DFT results

formula, symmetry, case, method, remark, result
tetragonal CsLiMnTe2, "I-4m2, No. 119", "Mn-site Cu (CuMn), 1 in 5", r²SCAN, not the ground state, substitution energy 1.57 eV
rhombohedral NOZr3 (0001), "R-3, No. 148", 10.4 Å film, HISS, -, DOS within ~0.2 eV of EF 0.419 states/eV per atom